First-principles data

At the DFT-PBEsol level, hexagonal Laves phase MgCo2 shows a resistivity at 300 K (a) of 14 μΩ cm and a resistivity at 300 K (c) of 20 μΩ cm.
At the DFT-PBEsol level, MnPd5 in P-62m shows a resistivity at 300 K (a) of 13 μΩ cm and a resistivity at 300 K (c) of 17 μΩ cm.